First-principles data

## In4NSbPAs (No. 8)
MACE-MPA-0 (machine-learned potential) results
shear modulus (Hill average): 22.69 GPa
Young's modulus (Hill average): 60.63 GPa
highest zone-centre vibration of the computed cell: 437.3 cm⁻¹
energy of mixing from In4NP2As and In4NSb2As in the Cm structure: -14.41 meV/atom
Poisson's ratio (Hill average): 0.336
Vickers hardness (empirical estimate): 3.427 GPa

## Ta-Cu-Al compound TaCu2Al (No. 123)
DFT (PBEsol) results
density of states within about 0.2 eV of the Fermi level: 0.698 states/eV per atom
mean Fermi velocity: 3.540 10⁵ m/s
shear modulus (Hill average): 71.66 GPa
Young's modulus (Hill average): 188.2 GPa
elastic constant C11: 227.7 GPa
elastic constant C12: 135.8 GPa